Computed values

BaRhPt2Ga4 [R-3m], Pd substituting for Rh, 1 in 4; r2SCAN; density of states within about 0.4 eV of the Fermi level: 0.371 states/eV per atom
Ca2Pt3AlSi4 [C222], Pd substituting for Pt (4-fold site), 1 in 9; HSE06; density of states within about 0.4 eV of the Fermi level: 0.283 states/eV per atom
L10 NiPt [P4/mmm], Cu substituting for Ni, 1 in 16; PBEsol; density of states within about 0.4 eV of the Fermi level: 1.483 states/eV per atom; spin polarisation near the Fermi level: -31.26 %; net spin moment of the cell: 14.85 μB; largest spin moment on one atom: 0.740 μB
Nb3Te4 [P63/m], magnesium dopant on a niobium site, 1 of 18 replaced; LDA; density of states within about 0.4 eV of the Fermi level: 0.468 states/eV per atom
InSn3Te4 [P4/mmm]; r2SCAN+SOC; density of states within about 0.4 eV of the Fermi level: 0.249 states/eV per atom
HfB2 [P-3m1], sulfur dopant on a boron site, 1 of 36 replaced; rev-vdW-DF2; density of states within about 0.4 eV of the Fermi level: 0.178 states/eV per atom
RuRh3Co2Al6 [P4/mmm], neutral cobalt-site vacancy, 48-atom host supercell; r2SCAN; density of states within about 0.4 eV of the Fermi level: 0.309 states/eV per atom; spin polarisation near the Fermi level: 11.06 %; net spin moment of the cell: 2.628 μB; largest spin moment on one atom: 0.796 μB
SnGe5Si8 [R3m], neutral germanium-site vacancy (site 3 of 5), 42-atom host supercell; r2SCAN (remark: doubtful: a label or description may not fit the structure that was computed); density of states within about 0.4 eV of the Fermi level: 0.144 states/eV per atom